formula & system & functional & remark & result \\
\hline
AbA-BcB-stacked parallel H-MoTe$_2$ bilayer & out-of-plane pressure of 2 GPa, stacking labeled bottom to top, anions in uppercase & LDA & not checked against measurements & vertical separation between the closest atomic planes of neighboring layers 3.107 angstrom; potential step ΔV (upper minus lower vacuum) -96.7 mV; ω$_{shear}$ (rigid layers) 23.9 cm^-1; interlayer breathing mode of rigid layers 35.3 cm^-1; valence-band splitting Δ$_v$(K) between the two highest bands 123 meV; site-averaged interlayer electrostatic potential difference φ$_{upper}$ − φ$_{lower}$ -89.5 mV \\
the reaction H2O* + O* → 2 OH* on Mo(110) & - & optB88-vdW//rev-vdW-DF2 & not checked against measurements & ΔE$_r$ (each adsorbed species calculated separately) -0.34 eV \\
Si$_{0.5}$Ge$_{0.5}$(100) 2×1 with a single H bonded to each dimer atom & etch step (*Ge)2(*SiH)GeH + HF(g) + HF(g) → (*Ge)2(*SiH)GeF + HF(g) + H2(g) (HF replacing H, with a second HF as the proton's relay), A = 1.22 nm² per surface cell & RPBE//r2SCAN+rVV10 & r2SCAN+rVV10 missed its lab check on barriers; one random arrangement of the alloy & E$_a$ from the adsorbed state 1.12 eV; transition-state energy vs. reactants at infinite separation 1.07 eV; reverse reaction barrier with an intermediate as the initial state 1.53 eV \\
gaseous CF4 & 10 Pa in 100 Pa of N2 & unimolecular rate theory on CCSD(T)//PBE0-D3(BJ) & the same calculation in ωB97M-V missed its lab check on main-group rates & decadic logarithm of the maximum total rate coefficient for single-step unimolecular decomposition in s⁻¹ at 100 °C -59.0; decadic logarithm of the maximum total rate coefficient for single-step unimolecular decomposition in s⁻¹ at 200 °C -43.3; decadic logarithm of the maximum total rate coefficient for single-step unimolecular decomposition in s⁻¹ at 300 °C -33.1; decadic logarithm of the maximum total rate coefficient for single-step unimolecular decomposition in s⁻¹ at 400 °C -26.1 \\
OH-terminated amorphous HfO$_2$ (6.7 nm⁻² initially) after OH-to-Br exchange of 0.8 nm⁻² & A = 1.20 nm² per surface cell & r2SCAN+rVV10 & one patch of a glass that a learned potential made & number of broken back bonds per cell 0.0 \\
Al-doped polar orthorhombic Hf$_{0.5}$Zr$_{0.5}$O$_2$ (Pca2₁) with Al on 6.25% of cation sites and charge-compensating vacancies on 1.56% of O sites & (001) film, equibiaxial strain -1%, one SQS realization, cell contents Hf$_{15}$Zr$_{15}$Al$_2$O$_{63}$ & r2SCAN+rVV10 & - & cell volume normalized per cation site 32.74 Å³; mean polar displacement of the anions from their fluorite sites 0.247 angstrom; mean in-plane stress (tensile positive) -4.4 GPa \\
gas-phase reaction SiI3OC(CH3)(CHC(CH3)(O)) → CH3C(O)CHCCH2 + SiI3OH & - & RPBE//PBE0-D3(BJ) & the same calculation in ωB97M-V missed its lab check on main-group barriers & ΔH‡(298 K), single step 244.4 kJ mol⁻¹ \\
amorphous SiO2 with 4.1 OH per nm² & C atom (in C4H10AlO; bonded to H, O and 2 C) of reacted AlMe2(OiPr) (split into C4H10AlO (on O) and CH3 (on Si)), coverage 0.69 per nm² & PBEsol ΔSCF on r2SCAN+rVV10 geometries & its lab check passed, but had no case like this; one small patch, and a learned potential made the glass; the surface is metastable, as it has a lower form; other products may be lower & binding energy E$_b$ of the carbon 1s level with respect to the vacuum level of the surface without adsorbates (calibrated to one measured line) 292.14 eV \\